Calculated properties

Within r²SCAN, rhombohedral Sc2Cd2C (R-3m, #166) is found to have a colour parameter L* of 83, an a* of 0.00, a b* (CIELAB color) of 0.00 and a C* of 0.00.

Within r²SCAN, MoCr5Si2 (P-4m2) is found to have a Mo-site Vzz of 7.06 ×10²¹ V/m², an EFG asymmetry parameter η at the Mo site of 0.16, a magnitude of CQ(Mo) of 3.76 MHz, a highest Mo NQR frequency of 1.12 MHz, a Si-site Vzz of -0.98 ×10²¹ V/m² and an EFG asymmetry parameter η at the Si site of 0.19.

triclinic Y4B3C4 (P-1, #2) was studied in r²SCAN, where its electronic density of states at the Fermi level N(EF) equals 0.17 per eV per atom.

Within r²SCAN, Hf4NiGe4 (C2/m) is found to have an electronic density of states at the Fermi level N(EF) of 0.48 per eV per atom.

Within r²SCAN, tetragonal Zr5Si2Te (I4/mcm, #140) is found to have a closest Si–Si contact distance of 2.56 Å, a Zr–Si nearest-neighbor distance of 2.75 Å and a Zr–Te nearest-neighbor distance of 2.98 Å.

Within r²SCAN, tetragonal MgIr5Al4 (P4/mmm, #123) is found to have a Mg-site Vzz of 0.28 ×10²¹ V/m², an EFG asymmetry parameter η at the Mg site of 0.00, a magnitude of CQ(Mg) of 1.33 MHz and a highest Mg NQR frequency of 0.398 MHz.

Within r²SCAN, tetragonal Ba2CdSi2O7 (P-42_1m, #113) is found to have an E_f of -2.92 eV/atom.

Within r²SCAN, orthorhombic Y3Pt2Zn9 (Immm, #71) is found to have an orbital-resolved DOS at EF for Y 4d (eV⁻¹ per Y atom) of 0.95, an orbital-resolved DOS at EF for Pt 5d (eV⁻¹ per Pt atom) of 0.17 and an orbital-resolved DOS at EF for Zn 3d (eV⁻¹ per Zn atom) of 0.010.

Within r2SCAN+rVV10, monoclinic Ta2PtSe4S2 (C2/m, #12) is found to have an average imaginary part of the interband relative permittivity (800–2500 nm) of 3.9.

Within r²SCAN, monoclinic RbBeAmF6 (P2_1/m, #11) is found to have a magnitude of the Am spin magnetic moment with spin-orbit coupling of 5.29 μ_B.

orthorhombic Rh4Pb5 (Fmmm, #69) was studied in r²SCAN, where its real permittivity ε′ at 633 nm equals -4.5 and its ε2 at 633 nm equals 22.

Within r²SCAN, hexagonal Mg3Cu2AgIn3 (P-62m, #189) is found to have an E_f of -0.06 eV/atom.